Simulation summary

[r2SCAN+rVV10//rev-vdW-DF2] reaction Cu(hfac)(vtms)* → Cu(CF3C(O)CC(CF3)O)(vtms)* + H* on Al-terminated θ-CuAl2(001) precovered with 13.7 H per nm², 1.83 nm² cell, hfac: hexafluoroacetylacetonate, vtms: vinyltrimethylsilane, SiC5H12 (remark: the same calculation in rev-vdW-DF2 missed its lab check on clean surfaces' barriers; the barrier may be far too high, as the path may not begin at the reactant's lowest pose; the surface itself rearranges; the layer rearranges into a higher form than its reference, and a lower one may exist; may include a further rebuilding of the surface): energy of the transition state relative to the gas-phase reactant = 0.65 eV